Calculated properties

GGA-PBE predicts that a (110) film of AuCu (about 10 Å thick, with Ga for the outermost Au) has a mean nearest-neighbor separation of 2.699 Å, a vertical height h between the lowest and highest atoms of 8.025 Å and a first-neighbor distance from a substitutional site to the film's host atoms of 2.721 Å. GGA-PBE predicts that the (001) facet of monoclinic NbW2Si6 (C2/m, No. 12) (4.5 Å thick) has a mean nearest-neighbor separation of 2.556 Å, a film thickness (nucleus to nucleus) of 3.464 Å and a closest atom–atom distance of 2.528 Å. GGA-PBEsol predicts that the (11-20) surface of Mg4AlSb (R-3m) (9.4 Å film) has a mean nearest-neighbor separation of 2.772 Å, a film thickness (nucleus to nucleus) of 7.344 Å and a closest atom–atom distance of 2.689 Å. GGA-PBEsol predicts that the (11-20) facet of rhombohedral Sc2Y (R-3m, No. 166) (8.4 Å thick) has a mean nearest-neighbor separation of 3.141 Å, a film thickness (nucleus to nucleus) of 6.881 Å and a closest atom–atom distance of 3.040 Å. GGA-PBEsol predicts that the (11-20) facet of trigonal GeSiC (P3m1, No. 156) (9.9 Å thick) has a mean nearest-neighbor separation of 1.972 Å, a film thickness (nucleus to nucleus) of 10.16 Å and a closest atom–atom distance of 1.814 Å. r²SCAN gives the (110) facet of orthorhombic ZrSSe (Imma, No. 74) (8.0 Å thick) a mean nearest-neighbor separation of 2.531 Å, a film thickness (nucleus to nucleus) of 5.952 Å and a closest atom–atom distance of 2.444 Å. GGA-PBE predicts that the (100) surface of rutile VO2 (P42/mnm) (4.6 Å film) has a mean nearest-neighbor separation of 1.799 Å, a film thickness (nucleus to nucleus) of 4.183 Å and a closest atom–atom distance of 1.795 Å. GGA-PBEsol gives the (100) facet of MnP-type CrP (10.6 Å thick) (remark: doubtful) a mean nearest-neighbor separation of 2.290 Å, a film thickness (nucleus to nucleus) of 9.669 Å and a closest atom–atom distance of 2.251 Å. r²SCAN predicts that the (010) facet of orthorhombic CaZn3O4 (Amm2, No. 38) (11.8 Å thick) (remark: doubtful: the cells may differ in a second way, such as a distortion that only some of them made, so their differences needn't come from the stated change) has a mean nearest-neighbor separation of 1.963 Å, a film thickness (nucleus to nucleus) of 10.57 Å and a closest atom–atom distance of 1.893 Å. r²SCAN gives the (100) facet of famatinite-type Cu3SbSe4 (5.6 Å thick) a mean nearest-neighbor separation of 2.405 Å, a film thickness (nucleus to nucleus) of 5.777 Å and a closest atom–atom distance of 2.338 Å. PBE+D3(BJ) predicts that a freestanding sheet of rhombohedral BiSbSe2Te (R-3m, No. 166) (2-layer stack) has a mean nearest-neighbor separation of 2.903 Å, a vertical height h between the lowest and highest atoms of 16.84 Å and an average spacing between adjacent layers of 9.537 Å. GGA-PBE predicts that a freestanding sheet of Ge4H (Br substitution at the outermost H sites) has a mean nearest-neighbor separation of 2.428 Å, a vertical height h between the lowest and highest atoms of 15.43 Å and a first-neighbor distance from a substitutional site to the film's host atoms of 2.337 Å.